Simulation summary

romarchite (SnO), neutral O vacancy defect, 32-atom simulation cell, O-rich chemical potentials / MACE-MPA-0 (machine-learned potential) (remark: doubtful: it includes the strain energy of another functional's geometry) / defect formation energy: 3.8 eV
monoclinic La$_3$Al$_{11}$ in C2/m, neutral Al vacancy defect (12-fold site), 28-atom simulation cell, La-rich chemical potentials / DFT (PBEsol) / defect formation energy: 0.9 eV